DFT results

At the PBE0-D3(BJ)//ωB97X-D3(BJ) level, the bimolecular gas-phase exchange SiCl4 + SiH3N(CH3)2 → SiCl3N(CH3)2 + SiH3Cl (remark: not checked against measurements) shows a reaction enthalpy at 298 K of -31.4 kJ/mol.
According to r2SCAN-D4//PBE0-D3(BJ), the gas-phase reaction Si(OH)(OtBu)3 + HF → SiF(OH)(OtBu)2 + tBuOH (remark: not checked against measurements) has a reaction enthalpy at 298 K of -39.6 kJ/mol.
At the r2SCAN-D4//ωB97X-D3(BJ) (ωB97X-V for some structures) level, the gas-phase oxidative addition MoCp(CO)(NO) + NH3 → MoH(NH2)Cp(CO)(NO) (remark: the same calculation in ωB97M-V missed its lab check on transition metals' reaction enthalpies) shows a reaction enthalpy at 298 K of -62.2 kJ/mol.
At the ωB97M(2)//PBE0-D3(BJ) level, the gas-phase reaction WO2(OiPr)2 → WO2(OH)(OiPr) + propene (remark: not checked against measurements) shows a reaction enthalpy at 298 K of 79.5 kJ/mol.
According to r2SCAN-D4//ωB97X-D3(BJ), the gas-phase reaction MoOF4 + Si(NH2)(OSiH3)3 → MoO(NH2)F3 + SiF(OSiH3)3 (second reactant: a molecular model of an amino group on oxide; surface modeled: silicon oxynitride) (remark: not checked against measurements) has a reaction enthalpy at 298 K of -29.0 kJ/mol.
According to r2SCAN-D4//PBE0-D3(BJ), the gas-phase reaction CH3NCO → CH3N + CO (remark: not checked against measurements) has a reaction enthalpy at 298 K of 329.1 kJ/mol.
According to ωB97M-V//PBE0-D3(BJ), the gas-phase reaction SeH(OSiMe3) → Se + SiMe3(OH) (remark: not checked against measurements) has a reaction enthalpy at 298 K of 81.6 kJ/mol, a Gibbs energy of reaction at 298 K and 1 bar of 45 kJ/mol, a Gibbs energy of reaction at 500 K and 1 bar of 20 kJ/mol and a Gibbs energy of reaction at 700 K and 1 bar of -6 kJ/mol.
At the optB88-vdW//PBE0-D3(BJ) level, the gas-phase reaction RuO4 → RuO3 + O (remark: not checked against measurements) shows a reaction enthalpy at 298 K of 472.4 kJ/mol.
According to PBE0-D3(BJ), the gas-phase reaction BH2(nPr) → BH3 + propene (remark: not checked against measurements) has a reaction enthalpy at 298 K of 144.2 kJ/mol and a reaction entropy at 298 K and 1 bar of 138 J/(mol K).
At the ωB97M-V//PBE0-D3(BJ) level, the gas-phase reaction Mo(NMe2)4 → MoH(NMe2)3 + MeN=CH2 (remark: not checked against measurements; a ground state's spin is unsure) shows a reaction enthalpy at 298 K of 176.1 kJ/mol, a Gibbs energy of reaction at 298 K and 1 bar of 112 kJ/mol, a Gibbs energy of reaction at 500 K and 1 bar of 67 kJ/mol and a Gibbs energy of reaction at 700 K and 1 bar of 23 kJ/mol.
According to r2SCAN-D4//PBE0-D3(BJ), the gas-phase reaction WOI3 → WI3 + O (remark: not checked against measurements) has a reaction enthalpy at 298 K of 699.5 kJ/mol.
At the r2SCAN-D4//PBE0-D3(BJ) level, the gas-phase reaction Si(OiPr)4 + H2O → Si(OH)(OiPr)3 + iPrOH (remark: not checked against measurements) shows a reaction enthalpy at 298 K of 6.9 kJ/mol.
At the ωB97M-V//PBE0-D3(BJ) level, the gas-phase reaction TeH(OMe) → TeH2 + HCHO (remark: not checked against measurements) shows a reaction enthalpy at 298 K of 22.9 kJ/mol, a Gibbs energy of reaction at 298 K and 1 bar of -18 kJ/mol, a Gibbs energy of reaction at 500 K and 1 bar of -46 kJ/mol and a Gibbs energy of reaction at 700 K and 1 bar of -73 kJ/mol.
According to PBE0-D3(BJ), the gas-phase reaction AsH2(OiPr) → AsH2(OH) + propene (remark: not checked against measurements) has a reaction enthalpy at 298 K of 77.1 kJ/mol and a reaction entropy at 298 K and 1 bar of 168 J/(mol K).
According to ωB97M(2)//PBE0-D3(BJ), the gas-phase reaction AlH2(iPr) → AlH + C3H8 (remark: not checked against measurements) has a reaction enthalpy at 298 K of 89.6 kJ/mol.
At the PBE0-D3(BJ)//ωB97X-D3(BJ) level, the gas-phase reaction RhH(CO)4 + CH3OH → Rh(CH3O)(CO)4 + H2 (remark: the same calculation in ωB97M-V missed its lab check on transition metals' reaction enthalpies) shows a reaction enthalpy at 298 K of 109.9 kJ/mol.
At the r2SCAN-D4//PBE0-D3(BJ) level, the gas-phase reaction Mo(NtBu)2Et2 → Mo(NtBu)2HEt + C2H4 (remark: not checked against measurements) shows a reaction enthalpy at 298 K of 118.4 kJ/mol.
At the PBE0-D3(BJ)//ωB97X-D3(BJ) level, the gas-phase protolysis MoO2Cl2 + (CH3)3CNH2 → MoO2((CH3)3CNH)Cl + HCl (remark: the same calculation in ωB97M-V missed its lab check on transition metals' reaction enthalpies) shows a reaction enthalpy at 298 K of 13.9 kJ/mol.
At the ωB97M-V//PBE0-D3(BJ) level, the gas-phase reaction Hf(NMe2)(OMe)3 → HfH(OMe)3 + MeN=CH2 (remark: not checked against measurements) shows a reaction enthalpy at 298 K of 179.6 kJ/mol, a Gibbs energy of reaction at 298 K and 1 bar of 136 kJ/mol, a Gibbs energy of reaction at 500 K and 1 bar of 103 kJ/mol and a Gibbs energy of reaction at 700 K and 1 bar of 70 kJ/mol.
At the r2SCAN-D4//ωB97X-D3(BJ) level, the formation of RhH(Me-amd)(OH)(CO) from Rh(Me-amd)(CO) and H2O by gas-phase oxidative addition (Me-amd: N,N'-dimethylacetamidinate) (remark: the same calculation in ωB97M-V missed its lab check on transition metals' reaction enthalpies) shows a reaction enthalpy at 298 K of -66.9 kJ/mol.
At the ωB97M(2)//PBE0-D3(BJ) level, the gas-phase reaction CH3N(CH3)CHCH2 → HN(CH3)2 + C2H2 (remark: not checked against measurements) shows a reaction enthalpy at 298 K of 161.8 kJ/mol.
According to r2SCAN+rVV10//PBE0-D3(BJ), the gas-phase reaction TaBr5 → TaBr4 + Br (remark: not checked against measurements) has a reaction enthalpy at 298 K of 289.2 kJ/mol.
According to r2SCAN-D4//ωB97X-D3(BJ), the gas-phase oxidative addition of HI to CuCl to form CuHClI (remark: the same calculation in ωB97M-V missed its lab check on transition metals' reaction enthalpies; a species has a lower, rearranged form; a species is a high-lying triplet, not what would really form) has a reaction enthalpy at 298 K of 47.2 kJ/mol.
At the ωB97M-V//ωB97X-D3(BJ) level, the formation of RhCl2 and HCl from RhCl3 and a free H atom via gas-phase abstraction (remark: this method missed its lab check on transition metals' reaction enthalpies; a ground state's spin is unsure) shows a reaction enthalpy at 298 K of -244.7 kJ/mol, a Gibbs energy of reaction at 100 °C and 1 bar of -255.6 kJ/mol, a Gibbs energy of reaction at 200 °C and 1 bar of -258.2 kJ/mol, a Gibbs energy of reaction at 300 °C and 1 bar of -260.5 kJ/mol and a Gibbs energy of reaction at 400 °C and 1 bar of -262.7 kJ/mol.
According to r2SCAN-D4//ωB97X-D3(BJ), the gas-phase oxidative addition Rh(C2H4)Cp + HI → RhH(C2H4)CpI (remark: the same calculation in ωB97M-V missed its lab check on transition metals' reaction enthalpies) has a reaction enthalpy at 298 K of -192.7 kJ/mol.
At the CCSD(T)//PBE0-D3(BJ) level, the gas-phase reaction Co(MeCp)(cod) + H2 → CoH(cod) + MeCpH (cod: 1,5-cyclooctadiene) (remark: not checked against measurements; a ground state's spin is unsure) shows a reaction enthalpy at 298 K of 287.8 kJ/mol.
According to CCSD(T)//PBE0-D3(BJ), the gas-phase reaction Ge2H6 → GeH2 + GeH4 (remark: not checked against measurements) has a reaction enthalpy at 298 K of 177.0 kJ/mol.
At the ωB97M-V//PBE0-D3(BJ) level, the gas-phase reaction Sb(NMe2)3 + HF → SbF(NMe2)2 + HNMe2 (remark: not checked against measurements) shows a reaction enthalpy at 298 K of -69.9 kJ/mol, a Gibbs energy of reaction at 298 K and 1 bar of -83 kJ/mol, a Gibbs energy of reaction at 500 K and 1 bar of -92 kJ/mol and a Gibbs energy of reaction at 700 K and 1 bar of -100 kJ/mol.
At the r2SCAN-D4//PBE0-D3(BJ) level, the gas-phase reaction AsH2Cl → AsH + HCl (remark: not checked against measurements) shows a reaction enthalpy at 298 K of 169.0 kJ/mol.
At the r2SCAN-D4//ωB97X-D3(BJ) level, the bimolecular gas-phase exchange TaBr5 + AlI3 → TaBr4I + AlBrI2 (remark: not checked against measurements) shows a reaction enthalpy at 298 K of 2.6 kJ/mol.
At the ωB97M-V//PBE0-D3(BJ) level, the gas-phase reaction PEt3 + H2O → PEt2(OH) + C2H6 (remark: not checked against measurements) shows a reaction enthalpy at 298 K of -40.8 kJ/mol, a Gibbs energy of reaction at 298 K and 1 bar of -43 kJ/mol, a Gibbs energy of reaction at 500 K and 1 bar of -45 kJ/mol and a Gibbs energy of reaction at 700 K and 1 bar of -47 kJ/mol.
According to PBE0-D3(BJ), the gas-phase reaction BMe2(OEt) → BMe2(OH) + C2H4 (remark: not checked against measurements) has a reaction enthalpy at 298 K of 69.7 kJ/mol and a reaction entropy at 298 K and 1 bar of 156 J/(mol K).